Calculated properties

the first transition state in the aqueous cleavage of the Cd-S bond of Cd(OH)(H2O)2-SH (a cluster model of CdS) by HF, 3 further explicit waters, etchant at 1 mol/L, a path on which the metal first binds the new group; at this point: Cd-F forms / B3LYP-D4/C-PCM / d(Cd–S) for the bond to the leaving group 2.471 Å / absolute value of the imaginary frequency 66 1/cm / Cd···F distance for the bond being formed 2.743 Å / angle between the forming bond and the leaving-group bond 99 °